- a shorted capacitor of wurtzite Al0.67Sc0.33N (0001) between B-ended ZrB2(0001) electrodes, 8 cation planes thick, ordered alloy with zigzag chains of the rarer cation, AlB2-type ZrB2 strained to fit the film, abrupt single-domain model: r2SCAN+rVV10 (remark: not checked against measurements) out-of-plane zero-field polarization of the structure in the film's middle (counted from the layered hexagonal structure) 113.5 μC/cm², electric displacement field in the film's middle 116.6 μC/cm², out-of-plane strain in the film's middle (relative to the bulk at the same in-plane lattice) 0.8 %, mean out-of-plane polar cation-anion offset in the bulk 0.50 Å
- shorted SrRuO3(001)/PbTiO3(001)/SrRuO3(001) MFM stack (tetragonal P4mm ferroelectric, SrO electrode termination), 17 cation planes with TiO2 outermost, SrRuO3 (Pm-3m perovskite) strained to the film's in-plane cell, sharp-interface monodomain model: r2SCAN+rVV10 (remark: not checked against measurements; carriers spilled into the film in r2SCAN+rVV10, so barriers and fields reflect a pinned band edge, not the interface) out-of-plane zero-field polarization of the structure in the film's middle 46.0 μC/cm²
- a shorted capacitor of wurtzite AlN (0001) between Ti-ended TiC(111) electrodes, 8 cation planes thick, rock-salt TiC strained to fit the film, abrupt single-domain model: r2SCAN+rVV10 (remark: not checked against measurements) out-of-plane zero-field polarization of the structure in the film's middle (counted from the layered hexagonal structure) 137.2 μC/cm², electric displacement field in the film's middle 139.2 μC/cm², out-of-plane strain in the film's middle (relative to the bulk at the same in-plane lattice) 0.1 %, mean out-of-plane polar cation-anion offset in the bulk 0.59 Å
- polar tetragonal (P4mm) BaTiO3(001) slab between the (001) faces of two short-circuited iron electrodes, abrupt interfaces, bcc Fe metal strained to match a single-domain, TiO2-terminated film of 17 cation planes: r2SCAN+rVV10 (remark: not checked against measurements; carriers spilled into the film in r2SCAN+rVV10, so barriers and fields reflect a pinned band edge, not the interface) out-of-plane zero-field polarization of the structure in the film's middle 30.8 μC/cm², electric displacement field in the film's middle 30.4 μC/cm²
- (001)-oriented ferroelectric KNbO3 film (P4mm) sandwiched between short-circuited iridium-terminated IrAl(001) electrodes, ferroelectric thickness 17 cation layers, KO terminal planes, CsCl-structure IrAl contacts strained to match the film, ideally abrupt interfaces, one domain: r2SCAN+rVV10 (remark: not checked against measurements; the electrode is strained by up to 6.1%; carriers spilled into the film in r2SCAN+rVV10, so barriers and fields reflect a pinned band edge, not the interface) out-of-plane zero-field polarization of the structure in the film's middle 27.8 μC/cm²
- shorted metal-ferroelectric-metal structure of Pca2_1 Hf0.5Zr0.5O2(001) with Ru(0001) as top and bottom electrodes, 8-cation-layer ordered-alloy film, hcp Ru coherently strained to it, single domain, atomically abrupt interfaces, cubic fluorite as the polarization reference: r2SCAN+rVV10 (remark: not checked against measurements; the electrode is strained by up to 5.9%) out-of-plane zero-field polarization of the structure in the film's middle (counted from cubic fluorite) 58.6 μC/cm², electric displacement field in the film's middle 59.2 μC/cm², out-of-plane strain in the film's middle (relative to the bulk at the same in-plane lattice) -0.2 %
- short-circuited WN(0001)/GaN(0001)/WN(0001) capacitor with a wurtzite film and W-terminated electrodes, 8 cation planes thick, NiAs-type WN strained to fit the film, single domain: r2SCAN+rVV10 (remark: not checked against measurements; an interface reacted; carriers spilled into the film in r2SCAN+rVV10, so barriers and fields reflect a pinned band edge, not the interface) out-of-plane zero-field polarization of the structure in the film's middle (counted from the layered hexagonal structure) 135.5 μC/cm², electric displacement field in the film's middle 137.4 μC/cm²
- parallel-plate capacitor of wurtzite-type Al0.75Sc0.25N(0001) with both Cu(111) plates grounded, thickness 8 cation planes, cation-ordered alloy (zigzag chains of the less abundant cation), fcc-Cu strained in plane to the ferroelectric, atomically sharp interfaces, monodomain: r2SCAN+rVV10 (remark: not checked against measurements) out-of-plane zero-field polarization of the structure in the film's middle (counted from the layered hexagonal structure) 117.2 μC/cm², electric displacement field in the film's middle 117.4 μC/cm², out-of-plane strain in the film's middle (relative to the bulk at the same in-plane lattice) 0.1 %, mean out-of-plane polar cation-anion offset in the bulk 0.55 Å
- a shorted capacitor of polar (Pca21) Hf0.5Zr0.5O2 (001) between Mo(110) electrodes, 8 cation planes thick, ordered alloy, bcc Mo strained to fit the film, abrupt single-domain model, polarization counted from cubic fluorite, with 1/2 O removed and 1/2 N added for each outermost cation at its top interface, polarized away from the top interface: r2SCAN+rVV10 (remark: not checked against measurements) out-of-plane zero-field polarization of the structure in the film's middle (counted from cubic fluorite) 54.8 μC/cm², electric displacement field in the film's middle 54.6 μC/cm², out-of-plane strain in the film's middle (relative to the bulk at the same in-plane lattice) 0.0 %, mean out-of-plane polar cation-anion offset in the bulk 0.29 Å
- parallel-plate capacitor of wurtzite-type AlN(0001) with both Mo(110) plates grounded, sharp-interface monodomain model, 12 cation planes, Mo (bcc, Im-3m) strained to the film's in-plane cell: r2SCAN+rVV10 (remark: not checked against measurements) out-of-plane zero-field polarization of the structure in the film's middle (counted from the layered hexagonal structure) 136.3 μC/cm², electric displacement field in the film's middle 137.2 μC/cm², out-of-plane strain in the film's middle (relative to the bulk at the same in-plane lattice) 0.1 %, mean out-of-plane polar cation-anion offset in the bulk 0.59 Å
- NbN/AlN/NbN stack in short circuit ((0001)-oriented wurtzite film, Nb-terminated (111) electrodes), monodomain ferroelectric 8 cation layers thick, rocksalt-structured NbN strained to be commensurate with it, sharp interfaces: r2SCAN+rVV10 (remark: not checked against measurements; an electrode reconstructed) out-of-plane zero-field polarization of the structure in the film's middle (counted from the layered hexagonal structure) 133.8 μC/cm², electric displacement field in the film's middle 132.6 μC/cm², out-of-plane strain in the film's middle (relative to the bulk at the same in-plane lattice) -0.1 %
- polar tetragonal (P4mm) PbTiO3(001) slab between the (001) faces of two short-circuited vanadium electrodes, 16 cation planes thick, ending in TiO2 below and PbO above, bcc V strained to fit the film, abrupt single-domain model, polarized toward the top interface: r2SCAN+rVV10 (remark: not checked against measurements; the electrode is strained by up to 7.9%; carriers spilled into the film in r2SCAN+rVV10, so barriers and fields reflect a pinned band edge, not the interface) out-of-plane zero-field polarization of the structure in the film's middle 96.3 μC/cm², electric displacement field in the film's middle 96.5 μC/cm²
- polar tetragonal (P4mm) PbTiO3(001) slab between the (001) faces of two short-circuited platinum electrodes, 17 cation planes thick, ending in PbO, fcc Pt strained to fit the film, abrupt single-domain model, with La in place of all the outermost cations at its top interface, polarized toward the top interface: r2SCAN+rVV10 (remark: not checked against measurements; carriers spilled into the film in r2SCAN+rVV10, so barriers and fields reflect a pinned band edge, not the interface) out-of-plane zero-field polarization of the structure in the film's middle 58.5 μC/cm², electric displacement field in the film's middle 55.7 μC/cm²
- (0001)-oriented wurtzite-type Al0.67Sc0.33N between Zr(0001) electrodes at zero bias, t = 8 cation layers, cation-ordered alloy (minority species in zigzag chains), Zr (hcp) strained to lattice-match the film, monodomain state: r2SCAN+rVV10 (remark: not checked against measurements; an interface reacted) out-of-plane zero-field polarization of the structure in the film's middle (counted from the layered hexagonal structure) 106.2 μC/cm², electric displacement field in the film's middle 106.3 μC/cm², out-of-plane strain in the film's middle (relative to the bulk at the same in-plane lattice) 0.1 %
- (001)-oriented ferroelectric BaTiO3 film (P4mm) sandwiched between short-circuited ruthenium-terminated RuAl(001) electrodes, ferroelectric thickness 17 cation layers, BaO terminal planes, CsCl-structure RuAl contacts strained to match the film, ideally abrupt interfaces, one domain: r2SCAN+rVV10 (remark: not checked against measurements; the electrode is strained by up to 5.9%; carriers spilled into the film in r2SCAN+rVV10, so barriers and fields reflect a pinned band edge, not the interface) out-of-plane zero-field polarization of the structure in the film's middle 31.3 μC/cm², electric displacement field in the film's middle 31.0 μC/cm²
- polar tetragonal (P4mm) PbZr0.5Ti0.5O3(001) slab between the (001) faces of two short-circuited copper electrodes, 17 cation planes thick, ending in (Zr,Ti)O2, ordered alloy, fcc Cu strained to fit the film, abrupt single-domain model: r2SCAN+rVV10 (remark: not checked against measurements) out-of-plane zero-field polarization of the structure in the film's middle 77.8 μC/cm², electric displacement field in the film's middle 76.0 μC/cm², out-of-plane strain in the film's middle (relative to the bulk at the same in-plane lattice) -0.5 %, mean out-of-plane polar cation-anion offset in the bulk 0.42 Å
- a shorted capacitor of wurtzite Al0.67Sc0.33N (0001) between Al(001) electrodes, 8 cation planes thick, ordered alloy with zigzag chains of the rarer cation, fcc Al strained to fit the film, abrupt single-domain model: r2SCAN+rVV10 (remark: not checked against measurements; an electrode reconstructed) out-of-plane zero-field polarization of the structure in the film's middle (counted from the layered hexagonal structure) 109.7 μC/cm², electric displacement field in the film's middle 111.6 μC/cm², out-of-plane strain in the film's middle (relative to the bulk at the same in-plane lattice) 0.4 %
- short-circuited VN(111)/Pca2_1-ZrO2(001)/VN(111) heterostructure with each electrode terminated by its V plane, monodomain film of 8 cation layers, rocksalt VN electrodes strained to the film lattice, sharp interfaces, P relative to cubic fluorite: r2SCAN+rVV10 (remark: not checked against measurements; the electrode is strained by up to 5.0%) out-of-plane zero-field polarization of the structure in the film's middle (counted from cubic fluorite) 57.8 μC/cm², electric displacement field in the film's middle 58.4 μC/cm², out-of-plane strain in the film's middle (relative to the bulk at the same in-plane lattice) -0.3 %
- FE Hf0.5Zr0.5O2(111) (Pca2_1) between (111)-oriented iridium plates with no voltage across them, monodomain ordered-alloy ferroelectric 6 cation layers thick, fcc Ir constrained to its in-plane lattice, abrupt interfaces, polarization with respect to Fm-3m fluorite: r2SCAN+rVV10 (remark: not checked against measurements) out-of-plane zero-field polarization of the structure in the film's middle (counted from cubic fluorite) 33.8 μC/cm², electric displacement field in the film's middle 34.3 μC/cm², out-of-plane strain in the film's middle (relative to the bulk at the same in-plane lattice) 0.0 %, mean out-of-plane polar cation-anion offset in the bulk 0.17 Å
- shorted SrRuO3(001)/BaTiO3(001)/SrRuO3(001) MFM stack (tetragonal P4mm ferroelectric, RuO2 electrode termination), 17 cation planes thick, ending in BaO, cubic perovskite SrRuO3 strained to fit the film, abrupt single-domain model, with Pb in place of all the outermost cations at its top interface, polarized away from the top interface: r2SCAN+rVV10 (remark: not checked against measurements; a band edge is near the Fermi level in r2SCAN+rVV10, so carriers may spill into the film) out-of-plane zero-field polarization of the structure in the film's middle 24.9 μC/cm², electric displacement field in the film's middle 23.9 μC/cm²
- w-GaN(0001) parallel-plate capacitor (NiAl(110) plates, shorted, V = 0), 8 cation layers thick, CsCl-type NiAl strained to match the film, abrupt interfaces, single domain: r2SCAN+rVV10 (remark: not checked against measurements; a band edge is near the Fermi level in r2SCAN+rVV10, so carriers may spill into the film) out-of-plane zero-field polarization of the structure in the film's middle (counted from the layered hexagonal structure) 135.9 μC/cm², electric displacement field in the film's middle 138.4 μC/cm²
- parallel-plate capacitor of wurtzite-type Al0.67Sc0.33N(0001) with both Mo(110) plates grounded, thickness 8 cation layers, zigzag-chain ordering of the minority cation, bcc-Mo strained to the film's in-plane lattice, single domain, abrupt interfaces: r2SCAN+rVV10 (remark: not checked against measurements) out-of-plane zero-field polarization of the structure in the film's middle (counted from the layered hexagonal structure) 109.1 μC/cm², electric displacement field in the film's middle 110.1 μC/cm², out-of-plane strain in the film's middle (relative to the bulk at the same in-plane lattice) 0.4 %, mean out-of-plane polar cation-anion offset in the bulk 0.50 Å
- a shorted capacitor of tetragonal (P4mm) PbTiO3 (001) between Rh-ended RhAl(001) electrodes, 16 cation planes thick, ending in TiO2 below and PbO above, CsCl-type RhAl strained to fit the film, abrupt single-domain model, polarized toward the top interface: r2SCAN+rVV10 (remark: not checked against measurements; the electrode is strained by up to 7.8%) out-of-plane zero-field polarization of the structure in the film's middle 87.9 μC/cm², electric displacement field in the film's middle 87.4 μC/cm², out-of-plane strain in the film's middle (relative to the bulk at the same in-plane lattice) -0.5 %
- short-circuited capacitor of tetragonal P4mm KNbO3(001) with TiC(001) electrodes, 16 cation planes thick, ending in NbO2 below and KO above, rock-salt TiC strained to fit the film, abrupt single-domain model, polarized away from the top interface: r2SCAN+rVV10 (remark: not checked against measurements; the electrode is strained by up to 8.1%; carriers spilled into the film in r2SCAN+rVV10, so barriers and fields reflect a pinned band edge, not the interface) out-of-plane zero-field polarization of the structure in the film's middle 16.6 μC/cm²